Calculated properties

We ran r2SCAN+rVV10 on TlK4Br5 (space group No. 87) and found that its electrons per atom (filled shells, K 3p) is 6.0, its band centre from the valence band top (filled shells, K 3p) is -12.45 eV, its electrons per atom (filled shells, Tl 6s) is 1.9, its band centre from the valence band top (filled shells, Tl 6s) is -3.51 eV, its electrons per atom (filled shells, Tl 6p) is 0.9 and its electrons per atom (filled shells, Br 4p) is 5.7.
We ran r2SCAN+rVV10 on LiTlInCl6 (space group P312) and found that its nearest neighbours (In–Cl) is 2.52 Å, its nearest neighbours (Li–Cl) is 2.52 Å and its nearest neighbours (Tl–Cl) is 2.83 Å.
When NaTlTcBr6 (space group P-31c) is calculated with r2SCAN+rVV10, the electron density of states mass is 6.1 m_e, the effective density of conduction states at 300 K is 3.7e+20 per cm³, the distance to the next conduction band of its spin is 0.00 eV, the hole mass is 0.67 m_e, the hole density of states mass is 0.62 m_e and the effective density of valence states at 300 K is 1.2e+19 per cm³.
We ran DFT (r2SCAN) on CoNiPd4 (space group Cmmm) and found that its nearest neighbours (Co–Pd) is 2.60 Å and its nearest neighbours (Ni–Pd) is 2.60 Å.
When NiSrBaGe (space group No. 160) is calculated with r2SCAN+rVV10, the field gradient Vzz (Ge) is 1.31 ×10²¹ V/m², the field gradient's asymmetry (Ge) is 0.00, the quadrupole coupling size (Ge) is 6.22 MHz and the highest NQR line (Ge) is 1.04 MHz.
When ZnRu5Ta2B2 (space group No. 127) is calculated with DFT (r2SCAN), the permittivity at 633 nm (ε1) is 16 and the permittivity at 633 nm (ε2) is 25.
When CuNiSr2Ge4 (space group No. 38) is calculated with DFT (r2SCAN), the bulk modulus is 72 GPa.
We ran DFT (r2SCAN) on ZnBeO2 (space group I-42d) and found that its electrons per atom (filled shells, Zn 3d) is 9.9, its band centre from the valence band top (filled shells, Zn 3d) is -4.44 eV, its electrons per atom (filled shells, O 2p) is 5.2 and its band centre from the valence band top (filled shells, O 2p) is -2.83 eV.